Computed values

Q: What does r2SCAN+SOC give for the (101) surface of RuIr5Ga4 (space group P4/mmm) (11.2 Å film)?
A: The computed energy band gap is 0.00 eV.

Task: estimate the MS1 result for a Ti-for-Fe substitution in cubic Fr2NaFeCl6 (space group Fm-3m, #225) (1/4 substitution) (remark: doubtful: the moment doesn't fit the electron count, so bands are partly filled on this k-mesh).
Answer: computed largest spacing between adjacent energy levels near the Fermi level 1.605 eV and computed occupied-unoccupied gap 0.000 eV

Q: What does r2SCAN+D3(BJ) give for an atomically thin sheet of monoclinic WMo3ReS10 (space group Cm, #8) (1 monolayer)?
A: The work function is 4.25 eV.

Q: What does DFT (r2SCAN) give for a Cu-for-Ir substitution in cubic BaIr2 (space group P4_332, #212) (1/16 substitution)?
A: The substitution energy E_sub is 1.30 eV.

Q: What does hybrid DFT (HSE06) give for a S-for-Se substitution in hexagonal Nb3MnSe6 (space group P6_322, #182) (1/24 substitution)?
A: The N(E) within ~0.4 eV of EF is 0.303 states/eV per atom, the spin polarization near the Fermi level is 40.82 %, the net spin magnetisation per cell is 17.22 μ_B and the largest local magnetic moment (spin contribution) is 4.500 μ_B.

Task: estimate the PBEsol+D3(BJ) result for the (11-20) surface of CdInSbS (space group R3m) (8.8 Å film).
Answer: ionization energy 5.06 eV

Q: What does hybrid DFT (HSE06) give for a neutral Te vacancy in tetragonal Cu3SiTe4 (space group I-42m, #121) (32 atoms per supercell)?
A: The N(E) within ~0.4 eV of EF is 0.330 states/eV per atom.

Q: What does HSE12s give for the (001) surface of Pt8Sn (space group I4/mmm) (7.9 Å film)?
A: The computed energy band gap is 0.00 eV.

Q: What does r2SCAN-L give for Cd substituting for Nb in Nb3Te4 (space group P63/m) (1 in 18) (remark: doubtful: it includes the strain energy of another functional's geometry)?
A: The substitution energy E_sub is 1.42 eV.

Task: estimate the r2SCAN+rVV10 result for tetragonal Sc3CoIn2(1 1 0) surface (space group P4/mmm, #123) (thickness t = 6.7 Å).
Answer: computed energy band gap 0.00 eV

Task: estimate the HSE12 result for tetragonal Ir3RhAl4 (space group I4/mmm, #139).
Answer: N(E) within ~0.4 eV of EF 0.206 states/eV per atom

Task: estimate the DFT (r2SCAN) result for monoclinic Cd4ZnTe5(0 1 0) surface (space group Cm, #8) (thickness t = 6.8 Å).
Answer: ionization energy 5.49 eV

Task: estimate the OFR2 result for Cd substituting for Ga (site 2 of 2) in β-Ga2Se3 (space group Cc) (1 in 20) (remark: doubtful: it includes the strain energy of another functional's geometry).
Answer: substitution energy E_sub 0.83 eV

Task: estimate the DFT (PBEsol) result for orthorhombic Sr2MgBi2 (space group Cmc2_1, #36).
Answer: speed of sound (shear waves, polycrystal) 1.696 km/s and Debye temperature ΘD from the average sound velocity 172.1 K

Task: estimate the hybrid DFT (HSE06) result for rhombohedral CuAg3Ge4P4S4 (space group R3m, #160) (remark: doubtful: it includes the strain energy of another functional's geometry).
Answer: enthalpy of mixing ΔH_mix from the R3m end members CuGePS and AgGePS 14.89 meV atom⁻¹

Task: estimate the PBEsol+SOC result for a Cr-for-Si substitution (site 5 of 5) in 15R-SiC (space group R3m, #160) (1/35 substitution).
Answer: net spin magnetisation per cell 2.018 μ_B, largest local magnetic moment (spin contribution) 1.912 μ_B and max. abs. orbital moment on a single atom 0.024 μ_B